Simulation summary

1. zinc-blende GaAs (space group F-43m), Ga on As's site next to interstitial Li, in its lowest form at each charge: HSE06 lowest principal value of the elastic dipole (positive if it expands the crystal) (charge -1, Fermi level at the valence band top) 4.6 eV, middle principal value of the elastic dipole (positive if it expands the crystal) (charge -1, Fermi level at the valence band top) 4.6 eV, highest principal value of the elastic dipole (positive if it expands the crystal) (charge -1, Fermi level at the valence band top) 6.4 eV
2. In vacancy near the interface of Al2O3 on an In-terminated InP(001) surface, depth 1.2 Å into InP from interface 1 (top cation-terminated InP(001)/Al2O3 interface), bonded to 2 O and 2 P: r2SCAN (remark: one site in one model; a metastable level in HSE06; the defect moves or rebonds away from this site; includes a wider rearrangement of the stack; not converged with the cell's size; the same calculation in HSE06 missed its lab check) transition level above valence band of InP (+1/0) 0.93 eV
3. the reactant complex of the gas-phase protolysis RuF5 + HCOOH → Ru(HCOO)F4 + HF, quartet: ωB97X-D3(BJ) entropy at 298 K and 1 bar relative to the separated reactants -166.6 J/(mol K), total Hirshfeld charge on the first reactant's atoms -0.21 e, net spin population on the first reactant's atoms 2.97
4. LaF3 (0001), ligand transfer F* + AlCl(CH3)2 → Cl* + AlF(CH3)2, which hands Cl to a top La atom (originally bonded to 9 F; already with 1 Cl in place of as many F), 1.33 nm² surface cell: r2SCAN+rVV10 (remark: this method missed its lab check on barriers; a higher saddle may lie on the way; a lower path may exist; other bonds change too; the products lie above the transition state; the saddle covers only part of the step; the saddle may be that of another motion) activation barrier (from the adsorbed state) 0.36 eV, transition-state energy (relative to the separated reactants) -1.49 eV
5. amorphous In-Zn oxide (In:Zn = 1:2), Zn atom (bonded to 4 O; 2.63 Å from the defect) at interstitial H (charge -1; as a hydroxyl; nearest metals Zn at 2.2 Å, Zn at 2.2 Å, Zn at 2.6 Å, In at 2.7 Å and In at 2.9 Å): r2SCAN (remark: not checked against measurements; a learned potential made the glass; it may ionize in a larger cell; metals trap two of the electrons, and in HSE06 such forms are almost never as stable as charge +1; without the cell's charged background, about 0.2 eV higher per unit of positive charge; with the core hole its sign may differ) initial-state Zn 1s binding-energy shift (relative to its element's mean in the defect-free film) 0.03 eV, initial-state Zn 1s binding-energy shift (relative to the same atom without the defect) 0.18 eV
6. surface step AlH(CH3)2(ads) → AlH(CH3)(ads) + CH3(ads) on Al/Sc-terminated Al3Sc(111) with a preadsorbed Br coverage of 8.6 nm⁻², surface cell area 1.16 nm²: harmonic transition-state theory on optB88-vdW//rev-vdW-DF2 (remark: the same calculation in rev-vdW-DF2 missed its lab check on clean surfaces' barriers; an adsorbed state may be short-lived; no saddle, and the path may rise further) log10 of the backward rate constant in s⁻¹ (300 °C, per site at unit coverages) 8.1
7. SiH3Br* → SiH2Br* + H* on Si-terminated ZrSi2(021) (c < a < b): rev-vdW-DF2 (remark: this method missed its lab check) activation barrier from the adsorbed reactant 0.19 eV, energy of the transition state relative to the gas-phase reactant -0.34 eV
8. substitutional N on an O site near the amorphous Al2O3/amorphous InGaZn4O7 interface, d = 2.2 Å from interface 1 into a-InGaZn4O7, local coordination 4 × Zn: HSE06 (remark: one site in one model; this method missed its lab check) effective correlation energy U (charge 0) 1.07 eV
9. rutile SnO2 (space group P42/mnm), Zn on Sn's site, charge +1, spin 3/2, about Cs symmetry, nucleus: Sn with 6 O at 2.03 to 2.07 Å, 4.71 Å from the atom with the most spin, mean of 2 alike: HSE06 (remark: a lower, rearranged state exists) net spin on the atom (in its Voronoi cell) -0.001 electrons
10. tetragonal P4mm PbZr0.5Ti0.5O3(001) ferroelectric capacitor with Rh(001) electrodes under short-circuit boundary conditions, 16 cation planes thick, ending in (Zr,Ti)O2 below and PbO above, ordered alloy, fcc Rh strained to fit the film, single domain, at the top electrode: r2SCAN+rVV10 (remark: this method missed its lab check; the electrode is strained by up to 6.0%; an interface reacted; includes any change in the interface's bonding) change in the electron barrier on polarization switching (pointing away from the electrode minus toward it) -0.07 eV, effective screening length -0.004 Å
11. α-Al2O3, (Ca_Al–N_O) defect complex, charge -1, spin 1/2, about C1 symmetry, nucleus: Ca with 5 O at 2.07 to 2.29 Å and 1 N at 2.31 Å, part of the defect, 2.31 Å from the atom with the most spin: PBEsol on HSE06 geometries quadrupole coupling eQVzz/h of ⁴³Ca -4.35 MHz, net spin on the atom (in its Voronoi cell) 0.029 electrons
12. isolated Hf atom adsorbed at the B-type ledge of Ru(0001) (triangular microfacet geometry): r2SCAN+rVV10 (remark: this method missed its lab check on barriers; the program warned about an electronic state; the slab's magnetism may be an artefact) hopping barrier on the upper terrace 0.389 eV, barrier for descending the step by a hop, from its upper edge 1.087 eV, barrier for descending the step by exchange, from its upper edge 0.623 eV, Ehrlich-Schwoebel barrier by exchange (descent saddle less terrace saddle) 0.514 eV
13. TMS-functionalized α-cristobalite SiO2(101) with 2.4 O-TMS and 2.4 OH per nm², Ga atom (bonded to 3 Cl, and to O of the surface) of intact adsorbed GaCl3, 0.61 nm⁻² coverage: HSE06 ΔSCF on r2SCAN+rVV10 geometries (remark: its lab check passed, but had no case like this; one of several forms of this termination; its calibration, in a metal, may not carry over) core-level Ga 2p3/2 binding energy (from the vacuum level of the adsorbate-free surface, calibrated to one measured line) 1123.98 eV
14. dissociation of adsorbed C2H2 into CHC* and H* on the Ru/Si-terminated (110) surface of CsCl-type RuSi at an extra Si precoverage of 14.4 nm⁻², surface cell area 0.97 nm²: rev-vdW-DF2 (remark: this method missed its lab check on clean surfaces' barriers; the barrier may be too high, as the path starts above the reactants' lowest state; the surface itself rearranges; the barrier may be too low, as DFT didn't follow the whole path) energy of the transition state relative to the gas-phase reactant -0.60 eV, energy of the transition state less that on the clean surface, both relative to the gas 0.09 eV
15. Si(111), with one H on each top Si atom, band of the C-C stretch of CH3 bonded to C (mixed with the N-C stretch of CH2 bonded to C and N; the lower in wavenumber of 2 such; 3 modes per cell) at the reacting site after the step Si-H* + Hf(NEtMe)4 → Si-Hf(NEtMe)3* + HNEtMe, 1.2 nm² cell: PBEsol (remark: not checked against measurements; the product may have lower forms; rough, from few k-points) infrared intensity (per cell, summed over both in-plane directions) 140 km/mol
16. iodine-doped SnO2 (space group P42/mnm) with 3.12% of the oxygen substituted (1.7×10²¹ dopant atoms/cm³), neutral dopant array, unrelaxed cell (undoped r2SCAN lattice), site symmetry m, SOC off: TASK on r2SCAN geometries (remark: not checked against measurements; the host is distorted throughout the cell; another form is close in energy, and other methods may prefer it) number of free electrons per dopant 1
17. H3O⁺-mediated Mo–O bond hydrolysis in MoO2(OH)–OMoO2OH (MoO3 cluster model) in aqueous solution, hydrolysis reaction, 3 additional explicit waters, etchant concentration 1 mol/L: ωB97M-V/SMD//B3LYP-D4 (remark: this method missed its lab check; the metal has fewer neighbors than in many solids, so may react far more easily than its film; the metal may hold too few waters; ωB97M-V's barriers on metals are below measured ones; forms with a further bridge, which can be much lower, were left out) gas-phase electronic part of the Gibbs energy barrier at 25 °C -53.3 kJ/mol, continuum solvation part of the Gibbs energy barrier at 25 °C 21.9 kJ/mol, zero-point part of the Gibbs energy barrier at 25 °C 14.9 kJ/mol, thermal enthalpy part of the Gibbs energy barrier at 25 °C -5.1 kJ/mol
18. reaction Rh(acac)(cod)* → Rh(acac)* + cod* on Rh(111) precovered with 1.3 acac per nm², 1.57 nm² cell, acac: acetylacetonate, cod: 1,5-cyclooctadiene: harmonic transition-state theory on optB88-vdW//rev-vdW-DF2 (remark: the same calculation in rev-vdW-DF2 missed its lab check on clean surfaces' barriers; may be too fast, as any rise to the separated fragments isn't counted) log10 of the forward rate constant in s⁻¹ (200 °C) -8.5, log10 of the forward rate constant in s⁻¹ (300 °C) -4.4, log10 of the forward rate constant in s⁻¹ (400 °C) -1.6, log10 of the reaction probability per collision from the gas (300 °C, if the layer doesn't block it) -2.6
19. reaction Al(CH3CH(CH2)CH3)2(dmap)* → Al(CH3CH(CH2)CH3)(dmap)* + CH3CH(CH2)CH3* on Al/Cu-terminated θ-CuAl2(101), dmap: 1-dimethylamino-2-propoxide: r2SCAN+rVV10//rev-vdW-DF2 (remark: this method puts whole depositions too far uphill) reaction energy (each species adsorbed separately) -0.67 eV
20. V(111)/Pca2_1-ZrO2(111)/V(111) junction in short circuit, 6 cation planes thick, bcc V strained to fit the film, abrupt single-domain model, polarization counted from cubic fluorite, at the interface that the polarization points toward: r2SCAN+rVV10 (remark: not checked against measurements; an electrode reconstructed) distance from the film's outermost cations to the electrode's first plane 2.31 Å, buckling of the electrode's first plane 0.37 Å, Bader charge of the nearer half of the electrode 1.51 e/nm², mean Bader charge of the film's outermost O -1.37 e, greatest height of the film's O beyond its outermost cations 1.08 Å
21. an As vacancy near the interface of HfO2 on Ga-terminated GaAs(001), 1.8 Å into the GaAs from interface 1, the upper cation-terminated (001) face of GaAs against HfO2, at a site bonded to 4 Ga: r2SCAN (remark: one site in one model; a metastable level in HSE06; the defect moves or rebonds away from this site; includes a wider rearrangement of the stack; not converged with the cell's size; the same calculation in HSE06 missed its lab check) transition level above valence band of GaAs (-2/-3) 0.31 eV
22. AlN, Pd_Al, charge 0, spin 3/2, about C3v symmetry, nucleus: Al with 4 N at 1.89 to 1.91 Å, 4.98 Å from the atom with the most spin: DD-PBE0 on HSE06 geometries (remark: the isotropic part lacks core polarization) isotropic ²⁷Al hyperfine coupling a 1.66 MHz, axial ²⁷Al hyperfine coupling b (A∥ = a + 2b) 0.37 MHz
23. amorphous form of In2O3, In atom (bonded to 6 O at 2.07 to 2.37 Å), defect-free, melt-quenched sample 6: HSE06 on r2SCAN geometries (remark: such values missed their lab check, which had only other elements; a learned potential made the glass) quadrupole coupling C_Q of ¹¹⁵In -129 MHz
24. dissociation of adsorbed MoOF4 into adsorbed MoOF3 and F on Zn-precovered Mo(110) (14.3 Zn atoms per nm²), surface cell area 1.12 nm²: optB88-vdW//rev-vdW-DF2 (remark: the same calculation in rev-vdW-DF2 missed its lab check on clean surfaces' barriers; DFT didn't follow the whole path; it binds differently on the clean surface) energy of the transition state less that on the clean surface, both relative to the gas 2.81 eV